## Hf₂V₃Rh (space group R-3m)
optB86b-vdW results
remark: doubtful: the average over energy may be far from the value at the Fermi level itself, and can even change the other way
density of electronic states g(E) within roughly 0.4 eV on either side of the Fermi level: 0.946 states/eV per atom

## D019 Fe3Ga (space group P63/mmc)
optB88-vdW results
density of electronic states g(E) within roughly 0.4 eV on either side of the Fermi level: 0.864 states/eV per atom
spin polarization near E_F: 1.45 %
highest spin moment of any atom: 2.086 μ_B
experiment: Fe3Ga (Fm-3m): ordered moment 2.18 μB (for Fe, 298 K, site D)

## RhPd₃As₈ (space group R-3), In on the Pd site, 1 in 6
DFT (r2SCAN) results
density of electronic states g(E) within roughly 0.4 eV on either side of the Fermi level: 0.330 states/eV per atom

## L12 TiPd3 (space group Pm-3m), Au substituting for Ti, 1 in 8
DFT-LDA results
remark: doubtful
density of electronic states g(E) within roughly 0.4 eV on either side of the Fermi level: 0.463 states/eV per atom

## Ti₂CoGa (space group P4/mmm)
hybrid DFT (HSE06) results
density of electronic states g(E) within roughly 0.4 eV on either side of the Fermi level: 0.551 states/eV per atom

## EuCoGe₃ (space group I4mm), Al on the Ge site (6-fold site), 1 in 15
DFT (r2SCAN) results
density of electronic states g(E) within roughly 0.4 eV on either side of the Fermi level: 1.231 states/eV per atom
spin polarization near E_F: 68.16 %
net spin magnetic moment per cell: 33.47 μ_B
highest spin moment of any atom: 6.742 μ_B

## Hf₄Ag₃PdCu₄ (space group I4mm)
DFT (PBEsol) results
density of electronic states g(E) within roughly 0.4 eV on either side of the Fermi level: 0.451 states/eV per atom
Hill-averaged shear modulus G_H: 40.95 GPa
modulus of elasticity (Hill average): 112.6 GPa
highest Gamma-point phonon wavenumber of the calculated cell: 188.8 cm^-1
enthalpy of mixing ΔH_mix from the P4/mmm end members HfPdCu and HfAgCu: -7.670 meV atom⁻¹
VRH Poisson's ratio: 0.375

## CuMnZrS₄ (space group Imma), As on the S site (next to 1 Cu, 1 Mn and 2 Zr), 1 in 16
DFT (r2SCAN) results
density of electronic states g(E) within roughly 0.4 eV on either side of the Fermi level: 0.311 states/eV per atom
spin polarization near E_F: 75.20 %
net spin magnetic moment per cell: 15.02 μ_B
highest spin moment of any atom: 3.963 μ_B

## Sc₄Ir₂Zn (space group C2/m)
DFT (PBEsol) results
density of electronic states g(E) within roughly 0.4 eV on either side of the Fermi level: 0.695 states/eV per atom

## Y₂Pt₃ZnGa₄ (space group C222), Au on the Pt site (4-fold site), 1 in 9
DFT (r2SCAN) results
density of electronic states g(E) within roughly 0.4 eV on either side of the Fermi level: 0.464 states/eV per atom

## CuCd6InO8 (space group P-42m)
BLYP results
density of electronic states g(E) within roughly 0.4 eV on either side of the Fermi level: 0.311 states/eV per atom
spin polarization near E_F: -27.45 %
highest spin moment of any atom: 0.218 μ_B

## Mn₂Fe₅Ni₃ (space group P2/m), neutral vacancy on the Ni sublattice (next to 8 Fe and 4 Ni), 40-atom cell
BEEF-vdW results
density of electronic states g(E) within roughly 0.4 eV on either side of the Fermi level: 1.149 states/eV per atom
spin polarization near E_F: -30.80 %
net spin magnetic moment per cell: 84.94 μ_B
highest spin moment of any atom: 3.043 μ_B

## Nb6MnAl (space group Pm-3)
DFT (PBEsol) results
density of electronic states g(E) within roughly 0.4 eV on either side of the Fermi level: 0.768 states/eV per atom

## NiB (space group Cmcm), Sn substituting for Ni, 1 in 12
HISS results
density of electronic states g(E) within roughly 0.4 eV on either side of the Fermi level: 0.221 states/eV per atom

## W₂Ir₅Pt (space group Amm2)
DFT-LDA results
density of electronic states g(E) within roughly 0.4 eV on either side of the Fermi level: 0.676 states/eV per atom

## ordered In₀.₂₅Al₀.₇₅BAs₂ (space group Cm), Sb on the As site (site 6 of 8), 1 in 24
hybrid DFT (HSE06) results
density of electronic states g(E) within roughly 0.4 eV on either side of the Fermi level: 0.031 states/eV per atom

## Ca₂Sc₂Sb₂P (space group I4/mmm), neutral P-on-Sb antisite, 35-atom cell
DFT (r2SCAN) results
density of electronic states g(E) within roughly 0.4 eV on either side of the Fermi level: 0.573 states/eV per atom

## Y₂Pd₂In (space group P4/mbm), Li on the Pd site, 1 in 12
DFT (r2SCAN) results
density of electronic states g(E) within roughly 0.4 eV on either side of the Fermi level: 0.559 states/eV per atom

## Ti4SnTe8 (space group I-4m2)
DFT (PBEsol) results
density of electronic states g(E) within roughly 0.4 eV on either side of the Fermi level: 0.645 states/eV per atom
spin polarization near E_F: 24.67 %
highest spin moment of any atom: 0.455 μ_B

## Ba3GaO5 (space group I4/mcm), neutral O vacancy (6-fold site), 36-atom cell
OFR2 results
density of electronic states g(E) within roughly 0.4 eV on either side of the Fermi level: 0.721 states/eV per atom

## Hf₅ZrS₃ (space group R3)
AM05 results
density of electronic states g(E) within roughly 0.4 eV on either side of the Fermi level: 0.339 states/eV per atom

## NiAs-type IrSn (space group P63/mmc), Ca substituting for Sn, 6.25% Ca
DFT (PBEsol) results
density of electronic states g(E) within roughly 0.4 eV on either side of the Fermi level: 0.477 states/eV per atom

## Mg8YAg4 (space group C2/m), neutral Mg vacancy (14-fold site), 26-atom cell
DFT (PBEsol) results
density of electronic states g(E) within roughly 0.4 eV on either side of the Fermi level: 0.500 states/eV per atom

## LiTl₂TiCl₆ (space group R-3), neutral vacancy on the Tl sublattice, 40-atom cell
DFT-LDA results
density of electronic states g(E) within roughly 0.4 eV on either side of the Fermi level: 0.433 states/eV per atom
spin polarization near E_F: 82.67 %
net spin magnetic moment per cell: 2.966 μ_B
highest spin moment of any atom: 0.756 μ_B

## MgLaNi2P2 (space group P-3m1), Li substituting for Mg, 1 in 4
HISS results
density of electronic states g(E) within roughly 0.4 eV on either side of the Fermi level: 0.298 states/eV per atom

## CaCo₅Zn₇ (space group C2), neutral vacancy on the Zn sublattice (next to 1 Ca, 6 Co and 7 Zn), 26-atom cell
HSEsol results
density of electronic states g(E) within roughly 0.4 eV on either side of the Fermi level: 0.249 states/eV per atom
spin polarization near E_F: 15.36 %
net spin magnetic moment per cell: 16.18 μ_B
highest spin moment of any atom: 2.003 μ_B

## LaAu₂Ge₂ (space group I4/mmm), Ag on the Au site, 1 in 10
r2SCAN+rVV10 results
density of electronic states g(E) within roughly 0.4 eV on either side of the Fermi level: 0.267 states/eV per atom

## Sc3S4 (space group Cmmm)
DFT (PBEsol) results
density of electronic states g(E) within roughly 0.4 eV on either side of the Fermi level: 0.268 states/eV per atom

## Lu4PdPt3Si4 (space group C2)
DFT (r2SCAN) results
density of electronic states g(E) within roughly 0.4 eV on either side of the Fermi level: 0.511 states/eV per atom
enthalpy of mixing ΔH_mix from the I41md end members LuPtSi and LuPdSi: -0.304 meV atom⁻¹

## PdNi₇ (space group P4/mmm), Pt on the Ni site (site 3 of 4), 3.57% Pt
BEEF-vdW results
density of electronic states g(E) within roughly 0.4 eV on either side of the Fermi level: 1.451 states/eV per atom
spin polarization near E_F: -65.09 %
net spin magnetic moment per cell: 18 μ_B
highest spin moment of any atom: 0.701 μ_B

## Ta₆WMo₅ (space group Immm)
DFT (PBEsol) results
density of electronic states g(E) within roughly 0.4 eV on either side of the Fermi level: 0.724 states/eV per atom
Hill-averaged shear modulus G_H: 87.86 GPa
modulus of elasticity (Hill average): 235.9 GPa
VRH Poisson's ratio: 0.342
polycrystalline longitudinal sound velocity: 4.976 km s⁻¹
speed of sound (shear waves, polycrystal): 2.436 km s⁻¹

## TiNi4Cu (space group F-43m), neutral Cu vacancy, 24-atom cell
DFT (r2SCAN) results
density of electronic states g(E) within roughly 0.4 eV on either side of the Fermi level: 0.753 states/eV per atom